Calculated properties

The silver–vacancy complex (Ag_Zn–V_Zn) in wurtzite ZnO [#186] (net spin 1 μB at charge -2 and 0 μB at charge -3) was studied in HSE06 (remark: the pair isn't bound at some charges; from an extrapolated curve; such barriers missed their lab check, and real ones can be far lower), where its hole capture barrier Eb (classical, CCD, initial charge state q = -3) equals 1.09 eV.
Within DD-r²SCAN, interstitial H next to interstitial O in beta-Ga2O3 [C2/m] (net spin 0 μB at charge +1 and 1 μB at charge 0) (remark: a lower electronic state was found; one charge is never the lowest (negative U); one vibration describes it poorly; from an extrapolated curve; such barriers missed their lab check, and real ones can be far lower) is found to have a classical e⁻ capture barrier (CCD curve crossing, q_initial = +1) of 0.70 eV and a Marcus barrier for electron capture in charge state +1 of 0.41 eV.
Within DD-r²SCAN, Os on Ga's site in zinc-blende GaP [F-43m] (net spin 1 μB at charge 0 and 2 μB at charge -1) (remark: the spin is unsure; from an extrapolated curve; such barriers missed their lab check, and real ones can be far lower) is found to have a classical e⁻ capture barrier (CCD curve crossing, q_initial = 0) of 0.62 eV.
Within HSE06, Fe on Ga's site next to a vacancy of N in wurtzite GaN [P63mc] (net spin 5 μB at charge +3 and 4 μB at charge +2, in a metastable form at charge +3) (remark: one charge would lose its carrier to a band; such barriers missed their lab check, and real ones can be far lower) is found to have a hole capture barrier Eb (classical, CCD, initial charge state q = +2) of 0.16 eV and a Marcus-theory energy barrier to hole capture, initial charge +2 of 0.16 eV.
A substitutional arsenic impurity at the aluminum site (As_Al) in corundum (Al₂O₃) (net spin 0 μB at charge -2 and 1 μB at charge -3) was studied in r2SCAN (remark: one charge is never the lowest (negative U); such barriers missed their lab check, and real ones can be far lower), where its classical e⁻ capture barrier (CCD curve crossing, q_initial = -2) equals 0.41 eV.
Within DD-r²SCAN, the bismuth–fluorine complex (Bi_Si–Fᵢ) in c-Si (net spin 0 μB at charge +2 and 1 μB at charge +1) (remark: one charge is never the lowest (negative U); the pair isn't bound at some charges; from an extrapolated curve; such barriers missed their lab check, and real ones can be far lower) is found to have a hole capture barrier Eb (classical, CCD, initial charge state q = +1) of 0.25 eV.
The boron–sulfur complex (B_Ge–S_Ge) in diamond-cubic Ge (net spin 0 μB at charge +1 and 1 μB at charge 0) was studied in r2SCAN (remark: such barriers missed their lab check, and real ones can be far lower), where its hole capture barrier Eb (classical, CCD, initial charge state q = 0) equals 0.00 eV.
Within HSE06, the tin–vacancy complex (Sn_Ga–V_As) in ZB GaAs (net spin 0 μB at charge +2 and 1 μB at charge +1) (remark: one charge is never the lowest (negative U); the carrier changes its orbital on the way; from an extrapolated curve; such barriers missed their lab check, and real ones can be far lower) is found to have a classical e⁻ capture barrier (CCD curve crossing, q_initial = +2) of 0.01 eV.
Within r2SCAN, the chlorine–vacancy complex (Cl_C–V_Si) in 4H-SiC (on the hexagonal site of C and the quasi-cubic site of Si, net spin 2 μB at charge +1 and 1 μB at charge 0) (remark: the spin is unsure; from an extrapolated curve; such barriers missed their lab check, and real ones can be far lower) is found to have a classical e⁻ capture barrier (CCD curve crossing, q_initial = +1) of 1.51 eV.
Ga on In's site next to a vacancy of In in bixbyite In2O3 [Ia-3] (on the In site with 6 O neighbours at a mean 2.19 Å and the In site with 6 O neighbours at a mean 2.19 Å, net spin 1 μB at charge 0 and 0 μB at charge -1) was studied in HSE06 (remark: a lower electronic state was found; such barriers missed their lab check, and real ones can be far lower), where its classical e⁻ capture barrier (CCD curve crossing, q_initial = 0) equals 0.20 eV and its Marcus barrier for electron capture in charge state 0 equals 0.19 eV.
Within HISS, a substitutional zinc impurity at the titanium site (Zn_Ti) in antiferrodistortive SrTiO₃ (net spin 1 μB at charge -1 and 0 μB at charge -2) (remark: one charge is never the lowest (negative U); depends on the cell's size; may include a distortion of the host itself; such barriers missed their lab check, and real ones can be far lower) is found to have a classical e⁻ capture barrier (CCD curve crossing, q_initial = -1) of 0.78 eV and a hole capture barrier Eb (classical, CCD, initial charge state q = -2) of 0.09 eV.
A substitutional chlorine impurity at the sulfur site (Cl_S) in 2H-WS₂ (net spin 0 μB at charge +1 and 1 μB at charge 0) was studied in HISS (remark: the carrier changes its orbital on the way; such barriers missed their lab check, and real ones can be far lower), where its hole capture barrier Eb (classical, CCD, initial charge state q = 0) equals 0.25 eV.
Within HISS, the nitrogen–zinc complex (N_O–Zn_Ga) in InGaZnO₄ [#10] (with its cations ordered, on the O site with 1 Ga + 3 In neighbours at a mean 2.15 Å, net spin 1 μB at charge +3 and 2 μB at charge +2, in a metastable form at charge +2) (remark: it has rearranged away from the named sites; an unsure charge correction; such barriers missed their lab check, and real ones can be far lower) is found to have a hole capture barrier Eb (classical, CCD, initial charge state q = +2) of 1.12 eV.
Within HISS, the hydrogen–oxygen complex (Hᵢ–Oᵢ) in monoclinic HfO₂ (net spin 1 μB at charge 0 and 0 μB at charge -1) (remark: one charge is never the lowest (negative U); the host also self-traps holes; from an extrapolated curve; such barriers missed their lab check, and real ones can be far lower) is found to have a hole capture barrier Eb (classical, CCD, initial charge state q = -1) of 0.04 eV.
Within DD-r²SCAN, Cu on B's site in cubic BAs (net spin 1 μB at charge -1 and 0 μB at charge -2) (remark: from an extrapolated curve; such barriers missed their lab check, and real ones can be far lower) is found to have a hole capture barrier Eb (classical, CCD, initial charge state q = -2) of 2.09 eV.
A substitutional fluorine impurity at the oxygen site (F_O) in zircon-type ZrSiO₄ (net spin 1 μB at charge 0 and 0 μB at charge -1, in a metastable form at charge 0) was studied in r2SCAN (remark: one charge is never the lowest (negative U); such barriers missed their lab check, and real ones can be far lower), where its classical e⁻ capture barrier (CCD curve crossing, q_initial = 0) equals 0.01 eV, its Marcus barrier for electron capture in charge state 0 equals 0.01 eV, its hole capture barrier Eb (classical, CCD, initial charge state q = -1) equals 1.07 eV and its Marcus-theory energy barrier to hole capture, initial charge -1 equals 0.81 eV.
A substitutional lanthanum impurity at the hafnium site (La_Hf) in zircon-type HfSiO₄ (net spin 1 μB at charge 0 and 0 μB at charge -1) was studied in DD-r²SCAN (remark: the carrier changes its orbital on the way; from an extrapolated curve; such barriers missed their lab check, and real ones can be far lower), where its hole capture barrier Eb (classical, CCD, initial charge state q = -1) equals 0.01 eV.
Within r2SCAN, the calcium–hydrogen complex (Ca_Al–Hᵢ) in wurtzite AlN [#186] (net spin 1 μB at charge +1 and 0 μB at charge 0) (remark: such barriers missed their lab check, and real ones can be far lower) is found to have a hole capture barrier Eb (classical, CCD, initial charge state q = 0) of 0.10 eV.
Within HSE06, Co on Y's site in cubic Y2O3 [Ia-3] (on the Y site with 6 O neighbours at a mean 2.28 Å, net spin 6 μB at charge +2 and 5 μB at charge +1, in a metastable form at charge +1) (remark: the same atoms are lower as another defect; the spin is unsure; a lower electronic state was found; the carrier changes its orbital on the way; the host also self-traps holes; from an extrapolated curve; such barriers missed their lab check, and real ones can be far lower) is found to have a hole capture barrier Eb (classical, CCD, initial charge state q = +1) of 0.04 eV.
Within r2SCAN, F on O's site next to interstitial H in HfZrO4 [Pc] (on the O site with 1 Hf + 2 Zr neighbours at a mean 2.11 Å, net spin 1 μB at charge -1 and 0 μB at charge -2) (remark: one charge is never the lowest (negative U); one vibration describes it poorly; such barriers missed their lab check, and real ones can be far lower) is found to have a classical e⁻ capture barrier (CCD curve crossing, q_initial = -1) of 0.63 eV.
Cu on Zr's site in monoclinic ZrO2 [P21/c] (net spin 0 μB at charge -1 and 1 μB at charge -2) was studied in r2SCAN (remark: the spin is unsure; such barriers missed their lab check, and real ones can be far lower), where its classical e⁻ capture barrier (CCD curve crossing, q_initial = -1) equals 1.03 eV and its Marcus barrier for electron capture in charge state -1 equals 1.10 eV.
A substitutional scandium impurity at the aluminum site (Sc_Al) in rhombohedral LaAlO₃ (net spin 1 μB at charge +1 and 0 μB at charge 0) was studied in DD-r²SCAN (remark: from an extrapolated curve; such barriers missed their lab check, and real ones can be far lower), where its hole capture barrier Eb (classical, CCD, initial charge state q = 0) equals 0.06 eV and its Marcus-theory energy barrier to hole capture, initial charge 0 equals 0.08 eV.
A substitutional iron impurity at the titanium site (Fe_Ti) in rutile (TiO₂) (net spin 4 μB at charge +2 and 3 μB at charge +1) was studied in DD-r²SCAN (remark: one charge is never the lowest (negative U); the spin is unsure; depends on the cell's size; the host also self-traps holes; from an extrapolated curve; such barriers missed their lab check, and real ones can be far lower), where its hole capture barrier Eb (classical, CCD, initial charge state q = +1) equals 0.05 eV and its Marcus-theory energy barrier to hole capture, initial charge +1 equals 0.06 eV.
Within HISS, a vacancy on the germanium sublattice (V_Ge) in hexagonal GeO₂ (net spin 0 μB at charge 0 and 1 μB at charge -1, in a metastable form at charge -1) (remark: one charge is never the lowest (negative U); such barriers missed their lab check, and real ones can be far lower) is found to have a classical e⁻ capture barrier (CCD curve crossing, q_initial = 0) of 0.18 eV.